Calculated properties

δ-LiAlO2 / HSE06@PBE / calculated band gap Eg 8.15 eV
Li2PtAl in F-43m, no. 216 / PET-OMAD-S (machine-learned potential) (remark: without LO-TO splitting) / highest optical phonon frequency at Γ 441 cm-1
Lu3InC in Pm-3m, no. 221 / PBEsol / density 10.29 g/cc / ⟨dNN⟩ 2.555 angstrom / lattice constant a 4.720 angstrom / ⟨d⟩ from the C site to its 6 NNs 2.360 angstrom
WSiAs in P4/nmm, no. 129 / PET-OMAD-S (machine-learned potential) / atomic volume 15.1 Å^3/atom